First-principles data

Q: What does r2SCAN give for ZnTi2SnO6 [P-3]?
A: The ε(0) is 20.

Task: estimate the r2SCAN result for Na2PdGa [P63/mmc].
Answer: E_f -0.3 eV per atom

Task: estimate the HSE06 result for AlBr2F [Immm].
Answer: calculated direct gap Eg^dir 4.82 eV

Task: estimate the G₀W₀@r²SCAN result for double perovskite cesium sodium scandium chloride (start: r²SCAN).
Answer: minimum direct G0W0 band gap (r2SCAN starting point) 7.42 eV and minimum direct gap minus fundamental gap from G0W0 on top of r2SCAN 0.00 eV